DFT results

Q: What does DFT-PBEsol give for a (010) film of ordered W0.5Mo0.5Si2 (t_film ≈ 8 Å, surface ∥ parent {001}_tet)?
A: The work function is 4.47 eV.

Task: estimate the revPBE result for a NiCuSi(110) slab [F-43m, no. 216] (9.5 Å slab).
Answer: work function 4.31 eV

Q: What does DFT-PBE give for the (001) surface of Mo [Im-3m] (9.4 Å film)?
A: The work function is 3.88 eV.
In the lab, it shows a work function of 4.53 eV (bcc, single crystal, (001) face).

Q: What does BLYP give for a LiCd(311) slab [Fd-3m, no. 227] (7.8 Å slab)?
A: The work function is 3.21 eV.

Task: estimate the DFT-PBE result for the (110) surface of HfTiN2 [P4/mmm] (8.8 Å film).
Answer: work function 2.29 eV

Task: estimate the rVV10 result for a sheet of VCr2Se2Te4 [C2/m] (2 layers).
Answer: work function 5.19 eV

Q: What does DFT-PBE give for a (110) film of LiZnN (around 10 angstroms thick, outermost lithium swapped out for copper)?
A: The work function is 4.59 eV.

Task: estimate the PW91 result for an ordered PtGe0.5Si0.5(100) slab [Pmn21, no. 31] (7.3 Å slab).
Answer: work function 4.85 eV

Task: estimate the DFT-PBE result for a δ-Ni2Si(010) slab (7.4 Å slab).
Answer: work function 5.04 eV
Measurements on Ni2Si (Pnma) find a work function of 4.79 eV (polycrystal).

Task: estimate the DFT-PBE result for the (001) surface of RuNiSi2 [P21] (9.1 Å film).
Answer: work function 4.47 eV

Task: estimate the DFT-PBE result for a Fe5Ni(11-20) slab [R-3m, no. 166] (5.8 Å slab).
Answer: work function 4.33 eV

Task: estimate the DFT-PBEsol result for a WAlAs(110) slab [I4mm, no. 107] (9.3 Å slab).
Answer: work function 4.22 eV

Q: What does DFT-PBEsol give for an ordered Zr0.5Ti0.5Si(010) slab [P21/m, no. 11] (3.7 Å slab)?
A: The work function is 4.09 eV.

Q: What does DFT-PBE give for a (001) film of BaSi (roughly 10 angstroms thick)?
A: The work function is 2.52 eV.

Q: What does rev-vdW-DF2 give for the (010) surface of ZrTa2C3 [Pmmn] (6.8 Å film)?
A: The work function is 3.77 eV.

Task: estimate the DFT-PBEsol result for an YSc(11-20) slab [P-6m2, no. 187] (6.9 Å slab).
Answer: work function 3.02 eV

Task: estimate the DFT-PBEsol result for a (11-20) film of Hf (around 10 angstroms thick, outermost hafnium swapped out for zirconium).
Answer: work function 3.12 eV

Task: estimate the DFT-PBEsol result for the (001) surface of IrO2 [P42/mnm] (8.0 Å film).
Answer: work function 5.14 eV

Task: estimate the DFT-PBEsol result for an ordered Ta0.5Nb0.5WMo(010) slab [Amm2, no. 38] (9.0 Å slab).
Answer: work function 4.69 eV

Task: estimate the DFT-PBE result for a CoNi2Si6(001) slab [Immm, no. 71] (5.7 Å slab).
Answer: work function 5.04 eV

Q: What does MS2 give for a sheet of NiClI [R3m, no. 160] (3-layer-thick film) (remark: doubtful)?
A: The work function is 4.11 eV.

Task: estimate the DFT-PBE result for the (110) surface of MoGeSi [I4mm] (9.1 Å film).
Answer: work function 4.35 eV

Q: What does DFT-PBE give for an orthorhombic PtSi(100) slab [Pnma, no. 62] (11.2 Å slab)?
A: The work function is 5.04 eV.
Experimentally, PtSi (Pnma) has a work function of 5.4 eV (approximate mid-value of reported values).

Q: What does DFT-r2SCAN give for the (10-10) surface of PtSb2 [P-3m1] (13.8 Å film)?
A: The work function is 4.65 eV.